Simulation summary

[rev-vdW-DF2] YScPb (100) (I4/mmm), film thickness 4.5 Å: work function = 3.41 eV